Computed values

GGA-PBE run on Al4In4P4Sb3As (space group #160), cadmium replacing indium (next to 3 P and 1 Sb), 1/8 substitution finished: unit cell dimension a = 8.491 Å, c lattice constant = 20.90 Å, mean dopant–neighbour distance over the 4 closest atoms = 2.633 Å, relative change in volume per atom = -0.188 %
GGA-PBE run on Pt2Si3(11-20) surface (space group #194), slab thickness = 7.9 Å finished: calculated band-gap energy = 0.00 eV